When CrMoRu (Imma) is calculated with revTPSS (remark: doubtful: it includes the strain energy of another functional's geometry), the Cr2Ru–Mo2Ru mixing energy (Fd-3m endmembers as reference) is 34.31 meV per atom.
We ran WC on Cr3MoRu2 (R-3m) (remark: doubtful: it includes the strain energy of another functional's geometry) and found that its Cr2Ru–Mo2Ru mixing energy (Fd-3m endmembers as reference) is 27.22 meV per atom.